DFT results

We ran DFT (PBE) on AuIn [P4/mmm] (+2% uniaxial strain along [001]) (remark: without LO-TO splitting) and found that its highest phonon wavenumber at q = 0 (without LO–TO splitting) is 81 cm⁻¹. We ran DFT (PBEsol) on CaLiBi [P4/nmm] (remark: without LO-TO splitting) and found that its highest phonon wavenumber at q = 0 (without LO–TO splitting) is 356 cm⁻¹. We ran EAM (force field) on hexagonal close-packed Re (+1.6% uniaxial strain along [1-100]) (remark: without LO-TO splitting) and found that its highest phonon wavenumber at q = 0 (without LO–TO splitting) is 249 cm⁻¹. We ran DFT (PBE) on ordered Zn0.5Hg0.5Se0.5Te0.5 [Pmm2] (+0.5% biaxial strain in the (100) plane) (remark: without LO-TO splitting) and found that its highest phonon wavenumber at q = 0 (without LO–TO splitting) is 169 cm⁻¹. When ordered InP0.5As0.25Sb0.25 [Pm] is calculated with PET-OMat-S+D3(BJ) (machine-learned potential) (remark: without LO-TO splitting), the highest phonon wavenumber at q = 0 (without LO–TO splitting) is 297 cm⁻¹. When LaPd2Al3 [P6/mmm] is calculated with PET-OMat-S (machine-learned potential) (remark: without LO-TO splitting), the highest phonon wavenumber at q = 0 (without LO–TO splitting) is 383 cm⁻¹. When ordered PbTe0.25Se0.75 [Pm-3m] (-2.4% uniaxial strain along [111]) is calculated with DFT (PBEsol) (remark: without LO-TO splitting), the highest phonon wavenumber at q = 0 (without LO–TO splitting) is 110 cm⁻¹. When a sheet of AuAlSe2 (+1.5% biaxial strain in its plane) is calculated with MACE-MPA-0 (machine-learned potential) (remark: doubtful: it relaxed to a cell whose proportions differ from the given one's by over 8%; without LO-TO splitting), the highest phonon wavenumber at q = 0 (without LO–TO splitting) is 344 cm⁻¹. We ran DFT (PBE) on Ta2WN3 [P-62m] (remark: without LO-TO splitting) and found that its highest phonon wavenumber at q = 0 (without LO–TO splitting) is 652 cm⁻¹. We ran DFT (PBEsol) on ordered YSc0.5Al0.5N2 [R3m] (remark: without LO-TO splitting) and found that its highest phonon wavenumber at q = 0 (without LO–TO splitting) is 637 cm⁻¹. We ran rigid-ion Morse (force field) on ordered Mg0.5Zn0.5Sn2O5 [Amm2] (remark: without LO-TO splitting) and found that its highest phonon wavenumber at q = 0 (without LO–TO splitting) is 834 cm⁻¹. When Ga3P2As [P3m1] is calculated with DFT (PBE) (remark: without LO-TO splitting), the highest phonon wavenumber at q = 0 (without LO–TO splitting) is 354 cm⁻¹.